Simulation summary

With GGA-PBEsol, we obtain for a neutral Ta vacancy (V_Ta) in orthorhombic MgTa2O6 (space group Pmn21, orthorhombic) (36-atom supercell, elemental reference states) a defect formation energy of 17.93 eV.